{"compound": "PtPd2Cu9", "space_group": "P4/mmm", "system": "neutral V(Pd), relative to the pure elements, supercell of 48 atoms", "method": "r²SCAN", "formation enthalpy [eV]": 1.86}
{"compound": "BaSi", "space_group": "Pnma", "system": "neutral V(Ba), 32-site supercell, μ_Si at the Si-rich limit", "method": "PET-OMAD-S (machine-learned potential)", "formation enthalpy [eV]": 0.89}